DFT results

According to DD-r2SCAN, a Sc_Ga-F_N pair in wurtzite GaN (P63mc) (total magnetic moment 1 μB for q = +1 and 0 μB for q = 0) (remark: one charge is never the lowest (negative U); it has rearranged away from the named sites) has a generalized coordinate change ΔQ, charge states +1/0 of 4.13 amu^½ Å and a maximum ionic displacement between the +1 and 0 charge states of 0.53 Å.

At the r2SCAN level, a Pb_Zn center in wurtzite OZn (total magnetic moment 0 μB for q = +2 and 1 μB for q = +1) shows a generalized coordinate change ΔQ, charge states +2/+1 of 1.80 amu^½ Å and a maximum ionic displacement between the +2 and +1 charge states of 0.18 Å.

According to r2SCAN, a Cu_Ti center in tetragonal O3SrTi (total magnetic moment 0 μB for q = +1 and 1 μB for q = 0) (remark: depends on the cell's size; may include a distortion of the host itself) has a generalized coordinate change ΔQ, charge states +1/0 of 2.26 amu^½ Å and a maximum ionic displacement between the +1 and 0 charge states of 0.12 Å.

At the HISS level, C on Si's site next to a vacancy of N in beta-Si3N4 (P63/m) (on the N site with 3 Si neighbours at a mean 1.74 Å, net spin 0 μB at charge -1 and 1 μB at charge -2, in a metastable form at charge -2) shows a generalized coordinate change ΔQ, charge states -1/-2 of 1.81 amu^½ Å and a maximum ionic displacement between the -1 and -2 charge states of 0.24 Å.

At the HSE06 level, Al on Si's site next to interstitial F in α-quartz SiO2 (P3221) (net spin 1 μB at charge -1 and 0 μB at charge -2) (remark: it has rearranged away from the named sites; the pair isn't bound at some charges) shows a generalized coordinate change ΔQ, charge states -1/-2 of 2.75 amu^½ Å and a maximum ionic displacement between the -1 and -2 charge states of 0.26 Å.

At the HSE06 level, a C_i-Bi_Si pair in Si-I (total magnetic moment 1 μB for q = 0 and 0 μB for q = -1) shows a generalized coordinate change ΔQ, charge states 0/-1 of 1.07 amu^½ Å and a maximum ionic displacement between the 0 and -1 charge states of 0.10 Å.

At the HSE06 level, interstitial-type Cu defect near the boundary of a SiO2 layer on Si3N4 (0.5 Å into the amorphous SiO2 from interface 2, bonded to 2 N + 2 O at charge +2, bonded to 1 N + 1 O + 2 Si at charge -1) (remark: one site in one model; not converged with the cell's size; its depth differs with its charge; this method missed its lab check; includes rebonding) shows an offset ΔQ of the potential energy minima in the configuration coordinate diagram, +1/-1 of 40.3 amu^½ Å.

At the HSE06 level, a Hf_Al center in theta-Al2O3 (Al site surrounded by 6 O atoms averaging 1.93 Å away, m_tot(q = +1) = 0 μB, m_tot(q = 0) = 1 μB) shows a generalized coordinate change ΔQ, charge states +1/0 of 2.89 amu^½ Å and a maximum ionic displacement between the +1 and 0 charge states of 0.17 Å.

According to r2SCAN, a V_Ga-S_O pair in monoclinic Ga2O3 (CN(Ga site) = 4 O at 1.84 Å on average, CN(O site) = 3 Ga at 1.91 Å on average, total moment 1 μ_B in the -2 charge state and 0 μ_B in the -3 charge state) (remark: one charge is never the lowest (negative U)) has a generalized coordinate change ΔQ, charge states -2/-3 of 2.47 amu^½ Å and a maximum ionic displacement between the -2 and -3 charge states of 0.22 Å.

According to HSE06, a Se_C center in diamond (C) (total magnetic moment 1 μB for q = +1 and 0 μB for q = 0) has a generalized coordinate change ΔQ, charge states +1/0 of 1.15 amu^½ Å and a maximum ionic displacement between the +1 and 0 charge states of 0.11 Å.

According to DD-r2SCAN, Hf on In's site next to a vacancy of Ga in InGaZnO4 (P2/m) (with its cations ordered, on the In site with 6 O neighbours at a mean 2.19 Å, net spin 1 μB at charge +1 and 2 μB at charge 0, in a metastable form at charge +1) (remark: may be a broken-symmetry spin state; one charge is never the lowest (negative U)) has a generalized coordinate change ΔQ, charge states +1/0 of 3.19 amu^½ Å and a maximum ionic displacement between the +1 and 0 charge states of 0.15 Å.

According to HSE06, Si on C's site next to interstitial H in 4H-SiC (P63mc) (on the quasi-cubic site of C, net spin 0 μB at charge +1 and 1 μB at charge 0, in a metastable form at charge 0) (remark: one charge is never the lowest (negative U)) has a generalized coordinate change ΔQ, charge states +1/0 of 0.95 amu^½ Å and a maximum ionic displacement between the +1 and 0 charge states of 0.34 Å.

At the DD-r2SCAN level, a V_O-C_O pair in monoclinic HfO2 (O sites with 3 Hf ligands, mean bond length 2.08 Å, and 3 Hf ligands, mean bond length 2.08 Å, net spin moment 1 μB when the charge is +3 and 0 μB when it is +2, metastable geometry at charge +2) (remark: it has rearranged away from the named sites; one charge is never the lowest (negative U)) shows a generalized coordinate change ΔQ, charge states +3/+2 of 3.69 amu^½ Å and a maximum ionic displacement between the +3 and +2 charge states of 0.20 Å.

According to HSE06, Al on Hf's site in HfZrO4 (Pc) (net spin 1 μB at charge 0 and 0 μB at charge -1) (remark: the same atoms are lower as another defect) has a generalized coordinate change ΔQ, charge states 0/-1 of 3.14 amu^½ Å and a maximum ionic displacement between the 0 and -1 charge states of 0.21 Å.

At the DD-r2SCAN level, a Cl_Se center in 2H-Se2W (P63/mmc) (total magnetic moment 0 μB for q = +1 and 1 μB for q = 0) shows a generalized coordinate change ΔQ, charge states +1/0 of 2.57 amu^½ Å and a maximum ionic displacement between the +1 and 0 charge states of 0.24 Å.

At the HSE06 level, interstitial-type O defect near the boundary of non-crystalline Al2O3 on non-crystalline InGaZn4O7 (6.7 Å from interface 1 on the amorphous InGaZn4O7 side, 2 O neighbours at q = +2, 1 Ga, 1 In and 2 Zn neighbours at q = -2) (remark: one site in one model; the glass itself may hold the carrier; this method missed its lab check; includes rebonding) shows an offset ΔQ of the potential energy minima in the configuration coordinate diagram, 0/-2 of 19.4 amu^½ Å.

At the r2SCAN level, a Fe_Ge center in tetragonal GeO2 (N↑ − N↓ equivalent to 4 μB at q = 0 and 5 μB at q = -1, higher-lying local minimum at q = 0) (remark: a lower electronic state was found) shows a generalized coordinate change ΔQ, charge states 0/-1 of 1.18 amu^½ Å and a maximum ionic displacement between the 0 and -1 charge states of 0.10 Å.

At the r2SCAN level, a Cr_B center in cubic BN (F-43m) (total magnetic moment 4 μB for q = -1 and 5 μB for q = -2) shows a generalized coordinate change ΔQ, charge states -1/-2 of 0.44 amu^½ Å and a maximum ionic displacement between the -1 and -2 charge states of 0.07 Å.

At the HSE06 level, a Ni_Ga center in cubic GaP (total magnetic moment 2 μB for q = -1 and 1 μB for q = -2) shows a generalized coordinate change ΔQ, charge states -1/-2 of 1.91 amu^½ Å and a maximum ionic displacement between the -1 and -2 charge states of 0.12 Å.

According to DD-r2SCAN, N on O's site in MgO (Fm-3m) (net spin 1 μB at charge +2 and 2 μB at charge +1) (remark: one charge is never the lowest (negative U)) has a generalized coordinate change ΔQ, charge states +2/+1 of 4.81 amu^½ Å and a maximum ionic displacement between the +2 and +1 charge states of 0.77 Å.

According to HSE06, interstitial B near the interface of HfO2/SiO2 on Si(001) (model 2) (0.0 Å into the amorphous SiO2 from interface 3, the second interface of SiO2 with HfO2, bonded to 2 O at charge +3, bonded to 2 Hf + 1 O at charge -1) (remark: one site in one model; a metastable level; includes a wider rearrangement of the stack; not converged with the cell's size; its depth differs with its charge; this method missed its lab check; includes rebonding) has an offset ΔQ of the potential energy minima in the configuration coordinate diagram, +3/+2 of 16.2 amu^½ Å.

According to HSE06, interstitial-type O defect near the boundary of non-crystalline HfO2 on non-crystalline InGa3Zn2O8 (0.0 Å from interface 2 on the amorphous HfO2 side, 2 O neighbours at q = +2, 2 Hf, 1 In and 1 Zn neighbours at q = -2) (remark: one site in one model; includes a wider rearrangement of the stack; the defect moves or rebonds away from this site; not converged with the cell's size; this method missed its lab check; includes rebonding) has an offset ΔQ of the potential energy minima in the configuration coordinate diagram, 0/-2 of 26.7 amu^½ Å.

According to HSE06, Ga vacancy (V_Ga) near the heterojunction of pseudomorphic Al0.5Ga0.5N with GaN(0001) (1.6-Å depth in GaN relative to interface 2, (000-1) (N-polar) GaN face adjoining Al0.5Ga0.5N, bonded to 4 N atoms) (remark: one site in one model; the defect moves or rebonds away from this site; not converged with the cell's size; this method missed its lab check; includes rebonding) has an offset ΔQ of the potential energy minima in the configuration coordinate diagram, +3/0 of 11.7 amu^½ Å.

At the r2SCAN level, a Cu_Y center in bixbyite O3Y2 (Y site with 6 O ligands, mean bond length 2.28 Å, net spin moment 1 μB when the charge is +1 and 2 μB when it is 0, metastable geometry at charge 0) shows a generalized coordinate change ΔQ, charge states +1/0 of 6.87 amu^½ Å and a maximum ionic displacement between the +1 and 0 charge states of 0.66 Å.

According to HSE06, an interstitial H atom near the interface of Al0.25Ga0.75As strained in-plane to GaAs(001) (in the GaAs, 7.0 Å from interface 2, relaxed at charge +1 with bonds to 1 As + 1 Ga and at charge -1 with bonds to 1 Ga) (remark: one site in one model; a metastable level; its depth differs with its charge; this method missed its lab check; includes rebonding) has an offset ΔQ of the potential energy minima in the configuration coordinate diagram, 0/-1 of 10.7 amu^½ Å.

According to HSE06, Si on Hf's site near the interface of amorphous HfO2 on amorphous In3GaZn2O8 (2.5 Å into the amorphous HfO2 from interface 1, at a site bonded to 8 O) (remark: one site in one model; a metastable level; involves a charge at which the stack's own anions bond to each other; this method missed its lab check; includes rebonding) has an offset ΔQ of the potential energy minima in the configuration coordinate diagram, +2/+1 of 14.3 amu^½ Å.

At the HISS level, an Y_Ca center in fluorite CaF2 (total magnetic moment 0 μB for q = +1 and 1 μB for q = 0) (remark: one charge is never the lowest (negative U)) shows a generalized coordinate change ΔQ, charge states +1/0 of 2.63 amu^½ Å and a maximum ionic displacement between the +1 and 0 charge states of 0.18 Å.

According to HSE06, interstitial-type O defect near the boundary of non-crystalline Al2O3 on non-crystalline InGa3Zn2O8 (site 0.2 Å deep on the a-Al2O3 side of interface 1, coordination 1 Ga + 1 O for q = +1, 2 Ga + 1 Zn for q = -2) (remark: one site in one model; its depth differs with its charge; this method missed its lab check; includes rebonding) has an offset ΔQ of the potential energy minima in the configuration coordinate diagram, 0/-2 of 19.9 amu^½ Å.

At the HISS level, a Mn_Ti center in anatase O2Ti (total magnetic moment 2 μB for q = +1 and 3 μB for q = 0) (remark: the same atoms are lower as another defect; the spin is unsure; may be a broken-symmetry spin state) shows a generalized coordinate change ΔQ, charge states +1/0 of 2.43 amu^½ Å and a maximum ionic displacement between the +1 and 0 charge states of 0.25 Å.

At the HSE06 level, interstitial O close to the interface of Al2O3 on the As-terminated (001) surface of In0.5Ga0.5As (0.4 Å into the In0.5Ga0.5As from interface 1, the upper As-terminated (001) face of In0.5Ga0.5As against Al2O3, bonded to 3 Al at charge 0, bonded to 3 Al at charge -2) (remark: one site in one model; one charge is only metastable; the defect moves or rebonds away from this site; its depth differs with its charge; this method missed its lab check; includes rebonding) shows an offset ΔQ of the potential energy minima in the configuration coordinate diagram, 0/-1 of 18.8 amu^½ Å.

At the HISS level, an As_O center in baddeleyite (O2Zr) (O site with 4 Zr ligands, mean bond length 2.21 Å, net spin moment 0 μB when the charge is +5 and 1 μB when it is +4, metastable geometry at charge +5) (remark: it has rearranged away from the named sites; one charge is never the lowest (negative U); an unsure charge correction) shows a generalized coordinate change ΔQ, charge states +5/+4 of 7.42 amu^½ Å and a maximum ionic displacement between the +5 and +4 charge states of 0.61 Å.

According to HSE06, a Ca_La center in rhombohedral perovskite AlLaO3 (total magnetic moment 1 μB for q = 0 and 0 μB for q = -1) has a generalized coordinate change ΔQ, charge states 0/-1 of 3.56 amu^½ Å and a maximum ionic displacement between the 0 and -1 charge states of 0.23 Å.